DFT results

BaF2 (110) [Fm-3m]/MgTe2O5 (110) [Pbcn] heterojunction, fit 2; r²SCAN+rVV10 with HSE06 band edges; valence band offset of the film with respect to the substrate -3.29 eV; conduction band offset of the film with respect to the substrate 2.27 eV
HfMoC2 (P63/mmc); r2SCAN; bulk modulus K 305 GPa
Be1 Ga1 Ir4 Zn2 (P4/mmm); PBEsol; average volume per atom 12.8 A^3/atom
TiW (100) [Fd-3m] [bcc (100)] deposited on KBr (100) [Fm-3m]; r²SCAN+rVV10; shortest nearest-neighbour distance across the interface 2.81 Å; interface dipole potential step ΔV 2.05 eV